Computed values

formula & case & method & remark & result \\
\hline
AB-type thermal ALD process for Ir on Ir(111) (A = Ir(butadiene)Cp, B = N$_{2}$O) & doses: 10 Pa for 2 s then 100 Pa for 10 s, with 5 s purges & a mean-field microkinetic model on rev-vdW-DF2 (worse than guessing on published processes) & this model missed its lab check; the model has no sink for the precursor's carbon, so any that stays limits growth; no growth of Ir, with solid C favoured; that may be false, as this functional puts deposition too far uphill & net Ir growth per cycle at 100 °C 0.00 atoms/nm²; net Ir growth per cycle at 200 °C 0.00 atoms/nm² \\
thermal atomic layer deposition of IrSi on the silicon-terminated (011) surface of IrSi (lattice parameters b < a < c) from Ir(Me-amd)(CO)$_{2}$ followed by SiH$_{3}$Cl & doses: 10 Pa for 2 s then 100 Pa for 10 s, with 5 s purges, Me-amd: N,N'-dimethylacetamidinate & a mean-field microkinetic model on optB88-vdW//rev-vdW-DF2 (worse than guessing on published processes) & this model missed its lab check; growth from the precursor alone may be false; the precursor already loosens a ligand as it lands; the model has no sink for the precursor's carbon, so any that stays limits growth; some by-products' volatility is assumed; no growth of IrSi, with solid Si3N4 favoured; that may be false, as this functional puts deposition too far uphill; not yet steady & net Ir growth per cycle at 100 °C 0.011 atoms/nm²; net Si growth per cycle at 100 °C 0.021 atoms/nm² \\